DFT results

We ran r²SCAN+D3(BJ) on a two-dimensional crystal of TeO3 [C2/m, no. 12] (2 layers) and found that its cleaving energy is 0.29 J m-2.
When a sheet of InGeS3 [P-31m] (2 layers) is calculated with PBEsol+D3(BJ), the cleaving energy is 0.49 J m-2.
We ran rVV10 on a two-dimensional crystal of VPtSSe3 [Cm, no. 8] (2 layers) and found that its cleaving energy is 0.47 J m-2.
When a two-dimensional crystal of VPtSe4 [C2/m, no. 12] (1 layer) is calculated with rVV10, the cleaving energy is 0.48 J m-2.